* ligand redistribution ReF6(g) + Al(C2H5)3(g) → Re(C2H5)F5(g) + Al(C2H5)2F(g): PBE0-D3(BJ)//ωB97X-D3(BJ) (remark: not checked against measurements; strong spin-orbit coupling is left out) enthalpy barrier at 298 K with respect to the free reactants on the doublet potential energy surface 5.8 kJ mol⁻¹